First-principles data

1. AuGa₂AlP₄ (space group Pm, no. 6): PET-OMat-S (machine-learned potential) bulk modulus 77 GPa
2. SnCuO₂ (space group P4mm, no. 99): rVV10 bulk modulus 41 GPa